First-principles data

compound, system, theory, remark, smallest Co-N spacing around the Co solute [Å], Bader charge on the Co solute atom [e], Hirshfeld magnetic moment of the cobalt solute [μ_B], atomic volume of the Co solute (Voronoi) [Å^3]
Co substituting for Al at the coincidence interface of Al-terminated θ-CuAl2(001) with TiN(001), "most stable site, one solute atom per 0.72 nm², matched at 1:4 surface cells, rotated by 0°, TiN strained by 0.3% and 0.3%", r²SCAN, "an idealized interface, with no sites tried inside the TiN", 1.85, -1.08, 0.00, 12.4